Formula; Space group; Method; Result
Nd2Cu2Cd; Cmmm; r²SCAN; "electron occupation of the 5d subshell per neodymium atom 2.5; occupied Nd 5d band center relative to the Fermi level -1.93 eV; electron occupation of the 3d subshell per copper atom 9.7; occupied Cu 3d band center relative to the Fermi level -3.37 eV; electron occupation of the 4d subshell per cadmium atom 9.9; occupied Cd 4d band center relative to the Fermi level -8.89 eV"
ordered Hf1.5Ti1.5In; Immm; r²SCAN; "electron occupation of the 5d subshell per hafnium atom 3.1; occupied Hf 5d band center relative to the Fermi level -1.63 eV; electron occupation of the 3d subshell per titanium atom 2.8; occupied Ti 3d band center relative to the Fermi level -1.26 eV; electron occupation of the 5s subshell per indium atom 1.1; occupied In 5s band center relative to the Fermi level -6.20 eV"
Ra3Mn2RuO9; R3m; r²SCAN+U; "electron occupation of the 3d subshell per manganese atom 4.8; occupied Mn 3d band center relative to the valence band maximum -5.20 eV; electron occupation of the 4d subshell per ruthenium atom 5.9; occupied Ru 4d band center relative to the valence band maximum -4.02 eV; electron occupation of the 2p subshell per oxygen atom 5.1; occupied O 2p band center relative to the valence band maximum -3.89 eV"
Sr2Ca2Mn3TiO12; Pm; r²SCAN+U; "electron occupation of the 3d subshell per manganese atom 4.8; occupied Mn 3d band center relative to the valence band maximum -4.09 eV; electron occupation of the 3d subshell per titanium atom 2.0; occupied Ti 3d band center relative to the valence band maximum -3.32 eV; electron occupation of the 2p subshell per oxygen atom 5.1; occupied O 2p band center relative to the valence band maximum -2.32 eV"
Ti2Ni9Zn; P4/mmm; r²SCAN; "electron occupation of the 3d subshell per titanium atom 3.0; occupied Ti 3d band center relative to the Fermi level -2.73 eV; electron occupation of the 3d subshell per nickel atom 8.9; occupied Ni 3d band center relative to the Fermi level -2.05 eV; electron occupation of the 3d subshell per zinc atom 10; occupied Zn 3d band center relative to the Fermi level -7.20 eV"
Sc8GeAs5; I-4; r²SCAN; "electron occupation of the 4s subshell per arsenic atom 1.6; occupied As 4s band center relative to the Fermi level -11.61 eV; electron occupation of the 4p subshell per arsenic atom 4.1; occupied As 4p band center relative to the Fermi level -3.61 eV"
RbVS2; C2/c; r²SCAN+rVV10; "electron occupation of the 4p subshell per rubidium atom 6.0; occupied Rb 4p band center relative to the valence band maximum -11.70 eV; electron occupation of the 3d subshell per vanadium atom 3.8; occupied V 3d band center relative to the valence band maximum -2.30 eV; electron occupation of the 3p subshell per sulfur atom 4.8; occupied S 3p band center relative to the valence band maximum -3.53 eV"
Cs2MnP2O7; Pnma; r²SCAN+U; "electron occupation of the 5p subshell per cesium atom 6.0; occupied Cs 5p band center relative to the valence band maximum -7.25 eV; electron occupation of the 3d subshell per manganese atom 5.2; occupied Mn 3d band center relative to the valence band maximum -1.92 eV; electron occupation of the 3p subshell per phosphorus atom 1.1; occupied P 3p band center relative to the valence band maximum -5.94 eV"
Cs3TlCe2Te6; C2/m; r²SCAN+rVV10; "electron occupation of the 5p subshell per cesium atom 6.0; occupied Cs 5p band center relative to the valence band maximum -8.60 eV; electron occupation of the 6s subshell per thallium atom 1.9; occupied Tl 6s band center relative to the valence band maximum -4.06 eV; electron occupation of the 6p subshell per thallium atom 1.2; electron occupation of the 5d subshell per cerium atom 2.1"
LaY3Mg6; P21/m; r²SCAN; "electron occupation of the 5d subshell per lanthanum atom 3.1; occupied La 5d band center relative to the Fermi level -1.19 eV; electron occupation of the 4f subshell per lanthanum atom 0.1; occupied La 4f band center relative to the Fermi level -0.64 eV; electron occupation of the 4d subshell per yttrium atom 2.6; occupied Y 4d band center relative to the Fermi level -1.11 eV"
Ag5(PO4)Se; P4/nmm; r²SCAN; "electron occupation of the 4d subshell per silver atom 9.8; occupied Ag 4d band center relative to the valence band maximum -3.19 eV; electron occupation of the 3p subshell per phosphorus atom 1.1; occupied P 3p band center relative to the valence band maximum -6.48 eV; electron occupation of the 2p subshell per oxygen atom 5.1; occupied O 2p band center relative to the valence band maximum -4.25 eV"
Ca5Ag2N2; C2/m; r²SCAN+rVV10; "electron occupation of the 4d subshell per silver atom 9.9; occupied Ag 4d band center relative to the Fermi level -5.03 eV; electron occupation of the 2p subshell per nitrogen atom 4.9; occupied N 2p band center relative to the Fermi level -1.72 eV"